Simulation summary

| Formula | Space group | Case | Functional | Result |
|---|---|---|---|---|
| rock salt gallium telluride | - | substitutional Sb impurity at the Ga site, 1 in 16 | TM | density of states within about 0.4 eV of the Fermi level 0.407 states/eV per atom |
| Fe3Ir13 | Amm2 | neutral Fe-on-Ir antisite (site 3 of 7), 32-atom cell | DFT-r2SCAN | density of states within about 0.4 eV of the Fermi level 0.878 states/eV per atom; spin polarisation near the Fermi level 0.85 %; net spin moment of the cell 23.86 μB; largest spin moment on one atom 3.323 μB |